We ran vdW-DF3-opt1 on Ba6 S3 Se5 Zr1 (Fmm2, No. 42) and found that its ΔH_mix relative to Ba6ZrS8 (Fm-3m) and Ba6ZrSe8 (Fm-3m) is 10.05 meV atom⁻¹.